First-principles data

Calculations on the band of the Hf-N stretch of N bonded to two C and Hf (mixed with the rock of CH3 bonded to C; rock of CH3 bonded to N; the highest in wavenumber of 3 such; one mode per cell) at the reacting site after the step O-H* + Hf(NEtMe)4 → O-Hf(NEtMe)3* + HNEtMe on (2×1)-reconstructed Ge(100) surface with each dimer capped by one OH and one H and all OH on the same side of the row (1.3 nm² supercell) with r2SCAN+rVV10 (remark: the product may have lower forms) yield a mean length of the stretching bonds of 2.013 Å, a Cartesian force constant between the bond's two atoms (along the bond) of 19.8 eV/Å² and a share of the named motion in the band of 31 %. With rev-vdW-DF2, we obtain for the band of the antisymmetric C-H stretch of CH3 bonded to Si (6 modes per cell) at the reacting site after the step Si-H* + SiMe3Cl → Si-SiMe3* + HCl on (2×1)-reconstructed Si(100) surface with each dimer atom capped by a single H (1.2 nm² supercell) (remark: the product may have lower forms) a mean length of the stretching bonds of 1.103 Å. Calculations on the band of the symmetric N-H stretch of hydrogen-bonded NH2 bonded to Si (one mode per cell) at the reacting site after the step N-H* + MoCl5 → N-MoCl4* + HCl on β-Si3N4(0001) surface terminated with 6.0 NH2 and 6.0 NH per nm² (1.5 nm² supercell) with PBEsol (remark: the product may have lower forms) yield a mean length of the stretching bonds of 1.028 Å. Calculations on the band of the O-H stretch of OH bonded to Si (one mode per cell) at the reacting site after the step O-H* + (O)2HfCl2* → (O)3HfCl* + HCl (earlier: HfCl4 binds at O-H and loses Cl as HCl, then the grafted group loses Cl as HCl to another O-H) on amorphous SiO2 surface with 4.1 OH groups per nm² (1.5 nm² supercell) with PBEsol (remark: one small patch, and a learned potential made the glass; the product may have lower forms) yield a mean length of the stretching bonds of 0.970 Å. With r2SCAN+rVV10, we obtain for the band of the Hf-Cl stretch of Cl bonded to Hf (one mode per cell) at the reacting site before the step (O)2HfCl2* + H2O → (O)2HfCl(OH)* + HCl (earlier: HfCl4 binds at O-H and loses Cl as HCl, then the grafted group loses Cl as HCl to another O-H) on hydroxylated monoclinic HfO2(-111), with 2.3 terminal OH and 2.3 bridging OH per nm² (1.3 nm² cell) a mean length of the stretching bonds of 2.345 Å, a Cartesian force constant between the bond's two atoms (along the bond) of 14.1 eV/Å² and a share of the named motion in the band of 61 %. With PBEsol, we obtain for the band of the O-H stretch of hydrogen-bonded OH2 bonded to Al (the 6th highest in wavenumber of 6 such; one mode per cell) on AlN(0001), with OH on three in four of the top Al atoms and H2O on the rest (1.0 nm² cell) (remark: the slab has an unscreened polarization field) a mean length of the stretching bonds of 1.065 Å. Calculations on the band of the O-H stretch of OH bonded to two Al (one mode per cell) at the reacting site after the step O-H* + Hf(MeCp)2Me(OMe) → O-Hf(MeCp)2(OMe)* + CH4 on hydroxylated α-Al2O3(0001) slab bearing 15.3 bridging OH per square nanometer of surface (1.4 nm² supercell) with PBEsol (remark: the product may have lower forms) yield a mean length of the stretching bonds of 0.974 Å. With rev-vdW-DF2, we obtain for the band of the O-H stretch of OH bonded to two Zn (the higher in wavenumber of 2 such; one mode per cell) on amorphous InGaZnO4 surface with 6.9 OH groups per nm² (1.2 nm² supercell) (remark: one small patch, and a learned potential made the glass) a mean length of the stretching bonds of 0.972 Å. With r2SCAN+rVV10, we obtain for the band of the Si-Ge stretch of GeH3 bonded to Si (mixed with the motion of the slab's own bonds; one mode per cell) at the reacting site after the step GeH4(g) → GeH3* + H* (at the two atoms of one dimer (bare Si and bare Si)) on clean Si0.25Ge0.75(001)-2×1 (2.5 nm² cell) (remark: the product may have lower forms) a mean length of the stretching bonds of 2.370 Å, a Cartesian force constant between the bond's two atoms (along the bond) of 8.7 eV/Å² and a share of the named motion in the band of 49 %. With PBEsol, we obtain for the band of the antisymmetric C-H stretch of CH3 bonded to C (the higher in wavenumber of 2 such; one mode per cell) at the reacting site after the step EtSH → SEt* + H* (EtSH dissociates at a bond to H) on clean Cu(111) (0.9 nm² supercell) (remark: the product may have lower forms) a mean length of the stretching bonds of 1.103 Å. With r2SCAN+rVV10, we obtain for the band of the Si-H stretch of SiH bonded to three C (one mode per cell) at the reacting site before the step H* + H* → H2(g) (at an atom of a step's edge and the lower terrace's nearest (C-H and Si-H); with very narrow terraces) on H-capped, bilayer-stepped (0001) surface of the 4H polytype of SiC (2.6 nm² supercell) a mean length of the stretching bonds of 1.492 Å and a Cartesian force constant between the bond's two atoms (along the bond) of 15.4 eV/Å². Calculations on the band of the O-H stretch of hydrogen-bonded OH bonded to two La (one mode per cell) on hydroxylated h-La2O3(0001) slab carrying 10.0 OH groups per nm² (1.2 nm² supercell) with r2SCAN+rVV10 (remark: one of several forms of this termination) yield a mean length of the stretching bonds of 0.969 Å, a Cartesian force constant between the bond's two atoms (along the bond) of 46.4 eV/Å² and a hydrogen-bond length from H to O of 2.12 Å.